{"compound": "a C vacancy with added 2 H near the interface of nitrided SiO2 on the polar faces of 4H-SiC", "system": "3.8 Å into the 4H-SiC from interface 1, the Si face, (0001), of 4H-SiC against nitrided SiO2", "method": "hybrid DFT (HSE06)", "remark": "one site in one model", "integrated spin density in charge state +1 [μ_B]": 1, "highest Hirshfeld atomic spin density, on Si, q = +1 [μ_B]": 0.21}